1. gaseous Ti(GeH3)(NMe2)3⁺, doublet, cation of: tris(dimethylamido)(germyl)titanium: ωB97X-D3(BJ) d(Ti–Ge) 2.577 Å, Ti–N interatomic distance (central atom to ligand) 1.872 Å, minimum Ge-Ti-N angle 80 deg, ∠(Ge–Ti–N)_max 81 deg, angle N-Ti-N 117 deg